hybrid DFT (HSE06) gives the Ga-Sb pair (Ga_Sn–Sb_Sn) in rutile SnO₂ (P4₂/mnm, No. 136) (charge +1, spin 1/2, about Cs symmetry, nucleus: Sn with 6 O at 2.03 to 2.21 Å, 2.21 Å from the atom with the most spin) (remark: the isotropic part lacks core polarization) a principal ¹¹⁹Sn hyperfine value (smallest in size) of 87.9 MHz, a principal ¹¹⁹Sn hyperfine value (middle in size) of 93.1 MHz and a principal ¹¹⁹Sn hyperfine value (largest in size) of 108 MHz.